Calculated properties

With optB86b-vdW on r2SCAN geometries, we obtain for Cd diffusing by the vacancy mechanism in Os (P6_3/mmc, no. 194) (occupying the Os lattice site, associated with a missing Os atom) (remark: not checked against measurements) a migration energy in the (001) plane of 3.10 eV, an Em (3D), upper bound of 3.25 eV, a maximum saddle-point energy of the dopant-moving jumps, with the lowest dopant–vacancy pair as zero of 1.20 eV and an impurity–vacancy binding energy (positive if attractive) of 0.64 eV.
Calculations on Rh diffusing by the vacancy mechanism in Ag (Fm-3m, no. 225) (occupying the Ag lattice site, associated with a missing Ag atom) with PBEsol on r2SCAN geometries (remark: not checked against measurements) yield a migration energy for three-dimensional diffusion of 1.32 eV, a maximum saddle-point energy of the dopant-moving jumps, with the lowest dopant–vacancy pair as zero of 1.32 eV and an impurity–vacancy binding energy (positive if attractive) of 0.02 eV.
With r2SCAN, we obtain for Fe migration by the vacancy mechanism in Au (Fm-3m) (on Au's site, paired with a vacancy of Au) (remark: not checked against measurements) a migration energy for three-dimensional diffusion of 0.65 eV, a maximum saddle-point energy of the dopant-moving jumps, with the lowest dopant–vacancy pair as zero of 0.65 eV and an impurity–vacancy binding energy (positive if attractive) of 0.02 eV.
With optB86b-vdW on r2SCAN geometries, we obtain for Zn migration by the vacancy mechanism in Nb2N (P-31m) (on Nb's site, paired with a vacancy of Nb) (remark: not checked against measurements; activation energies built on it missed their lab check) a migration energy in the (001) plane of 3.03 eV, an Em (3D), upper bound of 3.28 eV and a maximum saddle-point energy of the dopant-moving jumps, with the lowest dopant–vacancy pair as zero of 0.47 eV.
Calculations on Mg diffusing by the vacancy mechanism in MoP (P-6m2, no. 187) (occupying the Mo lattice site, associated with a missing Mo atom) with r2SCAN (remark: not checked against measurements; a structure wasn't relaxed in its final electronic state; a saddle isn't fully relaxed; activation energies built on it missed their lab check) yield a migration energy in the (001) plane of 3.92 eV, an Em (3D), upper bound of 5.45 eV and a maximum saddle-point energy of the dopant-moving jumps, with the lowest dopant–vacancy pair as zero of 0.98 eV.
Calculations on Ag diffusing by the vacancy mechanism in Ta2AlC (P6_3/mmc, no. 194) (occupying the Al lattice site, associated with a missing Al atom) with r2SCAN (remark: not checked against measurements; activation energies built on it missed their lab check) yield a migration energy in the (001) plane of 0.67 eV and a maximum saddle-point energy of the dopant-moving jumps, with the lowest dopant–vacancy pair as zero of 0.59 eV.
Calculations on the Pd–vacancy pair moving on the Ta sublattice in Ta (Im-3m, no. 229) (path: the lowest for long-range travel) with RPBE yield a barrier height for migration of 1.28 eV.
Calculations on diffusion of the interstitial N along the Σ9 (221)[1-10] symmetric tilt grain boundary in CsCl-type NiAl with RPBE (remark: not checked against measurements) yield a ΔEm ([1-10]) of 0.65 eV, a ΔEm ([11-4]) of 1.43 eV, a lowest-direction migration energy relative to bulk of 0.24 eV and a migration barrier in the easiest direction minus the bulk's, plus the segregation energy of -0.97 eV.
With r2SCAN, we obtain for Co migration by the vacancy mechanism in NbSi2 (P6222) (on Nb's site, paired with a vacancy of Nb) (remark: not checked against measurements; an upper bound; activation energies built on it missed their lab check) a migration barrier Em (∥ [001]) of 4.67 eV, an Em (3D), upper bound of 4.82 eV and a maximum saddle-point energy of the dopant-moving jumps, with the lowest dopant–vacancy pair as zero of 3.18 eV.
With r2SCAN, we obtain for diffusion of the pair of substitutional Cl and a vacancy on Al sites along the coincidence interface of Al3Sc(111) with Ta-terminated WC-type TaN(0001) (1:4 coincidence cell, rotation angle 0°, TaN strained by -1.6% and -1.6%) (remark: this method missed its lab check; an idealized interface) a ΔEm ([10-1]) of 1.57 eV, a ΔEm ([-12-1]) of 1.57 eV, a lowest-direction migration energy relative to bulk of -0.03 eV and a migration barrier in the easiest direction minus the bulk's, plus the segregation energy of 0.00 eV.
Calculations on Si interstitial migration in Ta4N3 (I4/mmm, no. 139) (ordered-vacancy NaCl-type structure) with r2SCAN (remark: not checked against measurements; the ideal crystal is unstable in this method; a lower path may be missing) yield a migration energy in the (001) plane of 4.38 eV, an Em (3D), upper bound of 5.77 eV and a solution energy at the highest saddle point, relative to bulk Si of 8.28 eV.
With RPBE on r2SCAN geometries, we obtain for Zr diffusing by the vacancy mechanism in Ni2Al3 (P-3m1, no. 164) (occupying the Al lattice site, associated with a missing Al atom) (remark: not checked against measurements; an upper bound; activation energies built on it missed their lab check) a migration energy in the (001) plane of 1.30 eV, an Em (3D), upper bound of 1.59 eV and a maximum saddle-point energy of the dopant-moving jumps, with the lowest dopant–vacancy pair as zero of 0.43 eV.